Within MACE-MPA-0 (machine-learned potential), Au-site Zn (Zn_Au) in NaAuF4 in I4/mcm, No. 140 (1 in 4) is found to have a substitutional energy of -2.3 eV.